Simulation summary

We ran r²SCAN on the Fᵢ-V_Ga complex in hexagonal gallium(III) nitride (M_tot = 2 μ_B at q = 0, M_tot = 1 μ_B at q = -1) (remark: the same atoms are lower as another defect; the spin is unsure; such values missed their lab check) and found that its energy released on relaxing charge state 0 from the equilibrium geometry of charge state -1 to its own is 0.37 eV, its dimensionless Huang–Rhys coupling constant S for the defect relaxing in charge state 0 from its charge -1 geometry is 9.0, its effective phonon energy at charge 0, 0/-1 configuration coordinate is 30 meV, its energy released on relaxing charge state -1 from the equilibrium geometry of charge state 0 to its own is 0.37 eV, its dimensionless Huang–Rhys coupling constant S for the defect relaxing in charge state -1 from its charge 0 geometry is 8.1 and its effective phonon energy at charge -1, 0/-1 configuration coordinate is 34 meV.

When the second transition state in the aqueous oxidation of the Ge-Ge bond of Ge(GeH3)(OH)F-GeH3 (a cluster model of germanium) by peracetic acid (3 further explicit waters, etchant at 1 mol/L, multistep oxidation; at this point: Ge-O forms, Ge-Ge breaks, O-O breaks and H transfer) is calculated with ωB97M-V/SMD//B3LYP-D4 (remark: probably too high, as this functional overestimates saddles with a long O-O bond), the Ge–Ge(leaving group) Wiberg bond index is 0.67, the net atomic charge of the germanium centre from intrinsic atomic orbitals is 1.05 e and the IAO charge q(Ge) of the leaving atom is 0.33 e.

We ran HSE06 on a P_Se center in Ge₄SeS₃ in P1̄, no. 2 (alloy with an ordered atomic arrangement) (remark: not checked against measurements) and found that its most positive thermodynamically stable charge state is 0.00 e and its lowest stable charge state is -1 e.

We ran LAK on r2SCAN geometries on an O atom (bonded to 2 Ga and 1 Zn; 3.00 Å from the defect) at an O vacancy holding one H (charge +1; as H on metal; the missing O was bonded to 2 Ga and 2 Zn; nearest metals Ga at 1.7 Å, Ga at 2.2 Å, Zn at 2.5 Å, Zn at 2.5 Å and Zn at 2.9 Å) in non-crystalline Ga-Zn oxide of metal composition Ga:Zn = 2:1 (remark: such values missed their lab check; a learned potential made the glass) and found that its nuclear quadrupole coupling constant C_Q of ¹⁷O is 3.82 MHz.

When intact adsorbed TiF4 on clean α-Al₂O₃(0001) slab (adsorbate coverage of 0.73 per nm²) is calculated with r2SCAN on r2SCAN+rVV10 geometries (remark: partly dissociated, with a bond stretched by over 18%), the adsorbate-induced vacuum level shift relative to the adsorbate-free surface is 0.65 eV.

We ran PBEsol on a Tiᵢ center in wurtzite beryllia in P6₃mc, no. 186 (at the energy minimum of the migration path) (remark: not checked against measurements) and found that its Ω_rel for q = +2 with E_F at the valence-band maximum is 19.0 Å³ and its relaxation volume ΔV_rel of the +2 charge state, Fermi energy at the conduction band edge is 34.4 Å³.

When an Al atom (bonded to 7 Ti at 2.72 to 2.90 Å, 1 Al at 2.74 Å and 1 Hf at 3.35 Å; bonded to the added Al; in the electrode's outer plane) at Al on Ti's site (in the electrode's outer plane) in a stack of monoclinic HfO₂(001) sandwiched between Ti₃AlC(001) electrodes is calculated with LAK ΔSCF on r2SCAN geometries (remark: atoms' shifts narrowly missed their lab check; one small model of the interface; the stack's own moments are left out), the Al 2p core-electron binding energy (CEBE) from the Fermi level, with one-line calibration to experiment is 71.75 eV.

We ran DD-PBE0 on HSE06 geometries on Sc on Hf's site next to Y on Zr's site in HfZrO4 in Pc (polar orthorhombic phase, Hf and Zr in alternate (001) planes, charge -1, spin 1/2, about C1 symmetry, nucleus: Hf with 7 O at 2.04 to 2.22 Å, 2.17 Å from the atom with the most spin) (remark: this charge is never the stable one; the isotropic part lacks core polarization) and found that its A_iso(¹⁷⁷Hf) is -18.6 MHz and its axial part (A∥ − A_iso)/2 of the ¹⁷⁷Hf hyperfine tensor is -0.63 MHz.

When a surface Hf atom (bonded to 6 O, and to O of the adsorbate; 1.8 Å below the adsorbate-free surface's top heavy atom) beside the adsorbed product of the step O-H* + O-Ti(OiPr)3* → (O)2Ti(OiPr)2* + iPrOH (earlier: Ti(OiPr)4 binds at O-H and loses OiPr as iPrOH) on hydroxylated monoclinic HfO2(-111), with 2.3 terminal OH and 2.3 bridging OH per nm² (coverage 0.76 per nm²) is calculated with r2SCAN ΔSCF on r2SCAN+rVV10 geometries (remark: its lab check passed, but had no case like this; its calibration, in a metal, may not carry over; the product may have lower forms; less sure for a transition metal in a compound), the Hf 4f7/2 BE (vs. E_vac of the adsorbate-free surface, one-point calibration to experiment) is 21.40 eV.

We ran transition-state theory on r2SCAN+rVV10 with PBEsol's prefactor on an isolated Ru atom adsorbed on Ta(110) covered by two pseudomorphic Ti overlayers (remark: not checked against measurements; the added element's arrangement is assumed) and found that its per-path rate constant for hopping in the lowest-barrier direction at 25 °C is 1.7e+06 s⁻¹, its per-path rate constant for hopping in the lowest-barrier direction at 100 °C is 3.2e+07 s⁻¹, its per-path rate constant for hopping in the lowest-barrier direction at 250 °C is 8.9e+08 s⁻¹ and its per-path rate constant for hopping in the lowest-barrier direction at 400 °C is 5.6e+09 s⁻¹.

We ran r²SCAN on InAs in F-43m (in compression along [100], other stresses relaxed) and found that its E_strain at 24% compressive strain is 184.2 meV atom⁻¹, its E_strain at 26% compressive strain is 209.2 meV atom⁻¹, its E_strain at 28% compressive strain is 234.6 meV atom⁻¹ and its E_strain at 30% compressive strain is 260.1 meV atom⁻¹.

We ran r²SCAN on a Ga atom (bonded to 4 O; 2.83 Å from the defect) at interstitial H (charge +1; as a hydroxyl; nearest metals Ga at 2.2 Å, Ga at 2.4 Å, Ga at 2.7 Å, Ga at 2.7 Å and Ga at 2.8 Å) in non-crystalline In-Ga oxide of metal composition In:Ga = 1:2 (remark: such values missed their lab check; a learned potential made the glass; includes a lasting rearrangement of the glass) and found that its NQCC C_Q for Ga-71 is 19.5 MHz and its asymmetry parameter η of the electric field gradient tensor is 0.33.

When the band of the symmetric C-H stretch of CH3 bonded to N (6 modes per cell) at the reacting site after the step Ge-H* + Hf(NMe2)4 → Ge-Hf(NMe2)3* + HNMe2 on H–Ge(111) (one Ge–H bond per surface Ge) (1.2 nm² supercell) is calculated with r2SCAN+rVV10 (remark: not checked against measurements; the product may have lower forms), the infrared intensity I_⊥ (per cell, field perpendicular to the surface plane) is 69 km/mol.

We ran rev-vdW-DF2 on CH₂CHCH₂ on Al/Co-terminated CoAl(110) in the presence of preadsorbed AlCl (6.6 × 10¹⁴ cm⁻²) (0.91 nm² surface supercell) (remark: this method missed its lab check on clean surfaces; an adsorbed state may be short-lived) and found that its formation energy ΔE_f with respect to gaseous CH₄ and H₂ is 3.40 eV and its change in E_ads with respect to the pristine surface (positive = less strongly bound) is 1.44 eV.

When the dissociation of HCN* into CH* and N* on the Si-terminated TaSi₂(101̄2) surface precovered with 7.9 Si atoms/nm² (1.53 nm² surface supercell) is calculated with harmonic transition-state theory on optB88-vdW//rev-vdW-DF2 (remark: the same calculation in rev-vdW-DF2 missed its lab check on clean surfaces' barriers), the 200 °C forward rate constant, log10(k/s⁻¹) is 1.7, the 300 °C forward rate constant, log10(k/s⁻¹) is 3.7, the 400 °C forward rate constant, log10(k/s⁻¹) is 5.1 and the log10 γ at 300 °C, γ = reaction probability per gas-surface collision is -1.2.

When a neutral B atom on Ga's site in clean GaAs(001) β2(2×4) (surface cell area 2.55 nm²) is calculated with ωB97M-V//r2SCAN+rVV10 (remark: r2SCAN+rVV10 missed its lab check), the ΔE_seg(6→2, 4-fold site), negative = favourable is 0.17 eV, the layer-6-to-layer-2 threefold-site segregation energy, negative if favourable is -0.04 eV and the ΔE_seg (L6 → L4), <0 favourable is -0.08 eV.